DFT results

- Ti on Al's site with added H near the interface of amorphous Al2O3 on amorphous InGaZnO4, 1.3 Å into the amorphous Al2O3 from interface 1: hybrid DFT (HSE06) (remark: one site in one model; shallow levels aren't counted; the passivant doesn't stay bonded at the defect; its depth differs with its charge) stable charge state q for any E_F in the a-InGaZnO4 gap 2 e